formula  case  method  remark  activation barrier from reactants adsorbed at infinite separation [eV]
surface reaction IrF6(ads) + Si(ads) → IrF5(ads) + SiF(ads) on Ir(211) bearing 3.7 preadsorbed Si per nm²  cell cross-section 1.09 nm^2  rev-vdW-DF2  this method missed its lab check on clean surfaces' barriers; it may split as it lands; only an estimate, as no saddle converged  0.54